At the DFT-HSE06 level, the (100) surface of HfMg6S8 in Fm-3m, #225 (Mg2HfS4-terminated, with Mg4S4 beneath, from the bulk band edges) shows a conduction band minimum below the vacuum level of 2.79 eV.
At the DFT-r2SCAN level, the (100) surface of cubic ScB12 (ScB4-terminated, with 4 B beneath and, on the other side, terminated by 4 B, with 4 B beneath) shows a surface energy γ̄ (mean of top and bottom surfaces) of 2.55 J/m2 and a mean direction-averaged surface stress (tensile positive) of 2.0 N/m.